When BiTiSiO5 (P-1) is calculated with r2SCAN+U+rVV10, the density ρ is 5.96 g/cm^3 and the ΔE vs. competing phases is 99 meV/atom.
We ran r2SCAN on PtAu2MoO6 (P21/m) (no spin) and found that its density ρ is 8.79 g/cm^3 and its cohesive energy E_c is 4.48 eV atom⁻¹.
We ran r2SCAN on ScTi2Mn (P4/nmm) and found that its density ρ is 4.36 g/cm^3, its ΔE vs. competing phases is 4 meV/atom, its cohesive energy E_c is 4.21 eV atom⁻¹ and its total DOS at the Fermi energy is 0.43 per eV per atom.
We ran r2SCAN on Ba4CaGe (P2_1/m) and found that its density ρ is 3.50 g/cm^3, its cohesive energy E_c is 2.65 eV atom⁻¹ and its total DOS at the Fermi energy is 0.66 per eV per atom.
We ran r2SCAN+rVV10 on AuTe2Cl (Cmcm) and found that its density ρ is 7.59 g/cm^3, its ΔE vs. competing phases is -45 meV/atom, its cohesive energy E_c is 2.88 eV atom⁻¹ and its total DOS at the Fermi energy is 0.06 per eV per atom.
We ran r2SCAN on YSbO4 (P2/c) and found that its density ρ is 6.02 g/cm^3 and its cohesive energy E_c is 5.61 eV atom⁻¹.
When Ga2RuO7 (Pa-3) is calculated with r2SCAN+rVV10, the density ρ is 4.42 g/cm^3, the ΔE vs. competing phases is 419 meV/atom and the cohesive energy E_c is 4.31 eV atom⁻¹.
When Bi2O3 (C2/c) is calculated with r2SCAN, the density ρ is 9.15 g/cm^3, the ΔE vs. competing phases is 43 meV/atom and the cohesive energy E_c is 3.86 eV atom⁻¹. As measured, Bi2O3 (P21/c) has a cohesive energy of 1735.6 kJ/mol (298 K, standard enthalpy of atomisation). As measured, Bi2O3 (monoclinic, P21/c) has a density of 9200 kg/m³.